First-principles data

Crystal  Space group  Method  Energy gap from the r2SCAN meta-GGA with spin-orbit interaction [eV]
Th$_{3}$Ni$_{3}$Bi$_{4}$  I$\bar{4}$3d  r2SCAN with spin-orbit coupling  0.72